Simulation summary

rev-vdW-DF2 gives SiN(CH3)2 adsorbed on Si-terminated TaSi2(10-12) (remark: this method missed its lab check) a ΔE_form (ref. CH₄(g), NH₃(g), SiH₄(g), H₂(g)) of 0.47 eV.
optB88-vdW//rev-vdW-DF2 gives Co(0001) with adsorbed CH₃C(C)(CH₂)NH₂ (remark: the same calculation in rev-vdW-DF2 missed its lab check) a formation energy E_f with respect to gaseous CH₄, NH₃ and H₂ of 3.63 eV.
r2SCAN gives a-InGaZnO (In:Ga:Zn = 2:1:2) with one O atom replaced by Cl (O site with Zn–O = 2.01 Å and In–O = 2.08, 2.19, 2.24 Å before defect formation, E_F = E_CBM, chemical potentials from ½Cl₂ and ½O₂) (remark: a learned potential made the glass; not checked against measurements; one site in one model) a defect formation energy, q = +1 of 1.87 eV.
HSE06 predicts that a-InGaZnO (In:Ga:Zn = 10:1:1) with one O atom replaced by Cl (O site with Ga–O = 1.86 Å and In–O = 2.18, 2.24, 2.28 Å before defect formation, E_F = E_CBM, chemical potentials from ½Cl₂ and ½O₂) (remark: a learned potential made the glass; not checked against measurements; one site in one model; includes a lasting rearrangement of the glass) has a defect formation energy, q = +1 of 1.68 eV.